Within PBEsol, AlY2Sc2N5 (space group R3m) (under biaxial strain of +1.5% in the (0001) plane) is found to have an atomic volume of 12.1 Å³ per atom.
Sn2GeSi (space group P3m1) (+3% uniaxial strain along [0001]) was studied in LDA, where its atomic volume equals 27.8 Å³ per atom.
TiOF2 (titanyl fluoride) (space group P4/mmm) (external pressure of 3 GPa) was studied in LDA, where its atomic volume equals 13.3 Å³ per atom.
ordered Mg0.2Zn0.8O (space group I-4m2) (-0.75% uniaxial strain parallel to [001]) was studied in PBEsol, where its atomic volume equals 11.8 Å³ per atom.
Within PET-OMat-S (machine-learned potential), TiSiC2 (space group P63mc) (at 5 GPa) is found to have an atomic volume of 11.6 Å³ per atom.
Hf2N (dihafnium nitride) (space group P4_2/mnm) (under biaxial strain of +1% in the (001) plane) was studied in PET-OMat-S (machine-learned potential), where its atomic volume equals 15.7 Å³ per atom.
SnZrBa2O6 (space group Fm-3m) (external pressure of 8 GPa) was studied in PBEsol, where its atomic volume equals 13.7 Å³ per atom.
Within rSCAN, NiIrSi2 (space group Pmm2) is found to have an atomic volume of 12.5 Å³ per atom.